Computed values

Si(100)-(2×1), with one H on each dimer atom, etch step (*Si)2(*SiH)SiH + Cl2(g) → (*Si)2SiHCl + *SiHCl (Cl2 breaking the Si-Si dimer bond), 1.18 nm² cell by r2SCAN+rVV10 => length of the new Si-Cl bond in the product (shorter of two) 2.06 Å, length of the new Si-Cl bond in the product (longer of two) 2.07 Å
amorphous SiO2 slab with an areal density of 4.1 OH per nm², etch step (*O)3SiF + HCl(g) → (*O)2SiClF + *OH (HCl breaking the Si-O back bond), at a site where one Si atom starts bonded to F at 1.58, O at 1.60, O at 1.61, O at 1.63 Å, 1.45 nm² cell by r2SCAN+rVV10 (remark: one patch of a glass that a learned potential made; one site of one small amorphous model; the reference surface relaxed to a lower form; the surface is metastable, as it has a lower form) => bond distance of the new Si–Cl bond in the final state 2.02 Å, bond distance of the new O–H bond in the final state 0.97 Å